- LiMgPPt (space group #216): HSE06 hybrid DFT lowest q = 0 optical phonon frequency ν_opt (minus sign if imaginary) -126.7 cm⁻¹
- ordered Cs0.5Rb0.5HCl2 (space group #97): vdW-DF3-opt2 lowest q = 0 optical phonon frequency ν_opt (minus sign if imaginary) 32.97 cm⁻¹